## reaction of the HF2⁻ anion with Si(OH)3–OSi(OH)2F (model compound for SiO2) that cleaves the Si–O linkage in water, with 3 extra explicit water molecules and 1 M etchant, via an associative route
ωB97M-V/C-PCM//B3LYP-D4 results
remark: this method missed its lab check
Gibbs energy barrier at 25 °C (largest rise from the reactants or any minimum reached first): 40.9 kJ/mol
log10 of the Eyring rate per bond in s⁻¹ (25 °C, 1 mol/L of etchant): 5.6

## α-cristobalite SiO2(101) with 4.9 single silanols per nm², reaction O-SiH3* + HCOOH → O-SiH2(O2CH)* + H2 (co-reactant's ligand exchange; following O-H* + SiH3(NiPr2) → O-SiH3* + HNiPr2; the grafted Si is bonded to one O of the surface), 1.63 nm² cell
r²SCAN+rVV10 results
highest occupied level of the slab (before the step, relative to vacuum): -8.12 eV
lowest unoccupied level of the slab (before the step, relative to vacuum): -1.52 eV
change in the cell's outward dipole (at the transition state, from the surface before the step): 0.10 e Å

## hydroxylated wurtzite ZnO(0001) with 5.6 bridging OH per nm², etch step *Zn + *OH + HF(g) + NH3(g) → *Zn-F + H2O(g) + NH3(g) (HF turning OH into H2O, with NH3 as the proton's relay), periodic slab with a lateral area of 1.08 nm²
RPBE//r²SCAN+rVV10 results
remark: not checked against measurements; a higher saddle may lie on the way; a lower path may exist; the polar slab has an unscreened field; the saddle covers only a later part of the step
activation barrier (from the start of the path): -0.04 eV
transition-state energy (relative to the separated reactants): -1.16 eV

## Cl diffusion along the Σ13 (320)[001] symmetric tilt grain boundary in fcc Cu
r²SCAN results
remark: this method missed its lab check; may depend on the cell's width
migration barrier of the Cl interstitial or interstitialcy (along [001]): 0.84 eV
migration barrier of the Cl interstitial or interstitialcy (along [2-30]): 1.35 eV

## amorphous In-Ga oxide (In:Ga = 3:1), O atom (bonded to 2 In and 2 Ga; 3.26 Å from the defect) at an O vacancy (charge 0; the missing O was bonded to 2 In and 1 Ga; nearest metals In at 1.6 Å, Ga at 1.6 Å, In at 2.3 Å, In at 3.2 Å and Ga at 3.5 Å)
r²SCAN results
remark: not checked against measurements; a learned potential made the glass; with the core hole its sign may differ
initial-state O 1s binding-energy shift (relative to its element's mean in the defect-free film): 0.30 eV
initial-state O 1s binding-energy shift (relative to the same atom without the defect): -0.06 eV

## Si0.5Ge0.5(100)-p(2×2) buckled-dimer surface, no adsorbates, etch step (*Ge)(*Si)(*SiI)GeI → (*Ge)(*Si)GeI2 + *Si (I moving from its neighbour; once the site has reacted with 1 I2), periodic slab with a lateral area of 1.22 nm²
HSE06-D3(BJ)//r²SCAN+rVV10 results
remark: not checked against measurements; one random arrangement of the alloy; other bonds change too; the product isn't quite the equation's
reaction energy: 0.39 eV

## the first intermediate in the aqueous cleavage of the Si-Sb bond of Si(OH)3-SbH2 (a cluster model of antimony-doped silicon) by water, 3 further explicit waters, in pure water, associative path; at this point: adduct
ωB97M-V/SMD//B3LYP-D4 results
Si-Sb Wiberg bond order (bond to the leaving group): 0.90
intrinsic atomic orbital charge on the central Si: 1.51 e
intrinsic atomic orbital charge on the leaving Sb: 0.11 e

## amorphous In-Ga-Zn oxide (In:Ga:Zn = 5:1:6), In atom (with a share of the trapped electrons; neighbours O at 2.10, 2.42, 2.48, 2.49 and 2.56 Å; nearest metal Zn at 2.52 Å; 2.66 Å from the defect) at interstitial H (charge -1; as a hydroxyl; nearest metals Zn at 2.3 Å, Zn at 2.6 Å, In at 2.7 Å, In at 2.9 Å and In at 2.9 Å)
HSE06 ΔSCF on r²SCAN geometries results
remark: not checked against measurements; a learned potential made the glass; it may ionize in a larger cell; metals trap two of the electrons, and in HSE06 such forms are almost never as stable as charge +1; includes a lasting rearrangement of the glass; without the cell's charged background, about 0.2 eV higher per unit of positive charge
core-level In 3d binding-energy shift (relative to its element's mean in the defect-free film): -0.26 eV

## Si interstitial defect near the interface between SiO2 and the underlying Si3N4, 2.3 Å from interface 1 on the a-Si3N4 side, q = +2: 2 N neighbours, q = -2: 1 N + 3 Si neighbours
HSE results
remark: one site in one model
net spin moment (charge state -1): 1 μB
length of the Si atom's shortest bond, to N (charge state -1): 1.673 Å
intrinsic atomic orbital (IAO) charge of the Si atom (charge state -1): 0.23 e
largest Hirshfeld spin of one atom, on Si (charge state -1): 0.41 μB

## Be/Si co-substituted wurtzite AlN with cation-site fractions of 4.17% Be and 4.17% Si, fully relaxed, one Al44Be2Si2N48 SQS, lowest unconstrained polarization switching pathway found for 48 f.u.
r²SCAN+rVV10 results
volume per cation site (at the transition state): 20.81 Å³
c/a ratio (at the transition state): 1.616
theoretical band gap (at the transition state): 4.18 eV

## trimolybdenum silicide [Pm-3n, no. 223], Zn_Si
r²SCAN results
Bader charge of Zn: -0.27 e
magnetic moment of Zn: 0 μB
relaxation volume: 1.3 Å³
shortest Zn-Mo distance: 2.74 Å

## 4H-silicon carbide [P6_3mc, no. 186], Mg_Si–B_Si, 4H structure, charge state -2, defect point group C1
RPBE at r²SCAN's lattice results
bond length B-C (the shortest at the defect): 1.659 Å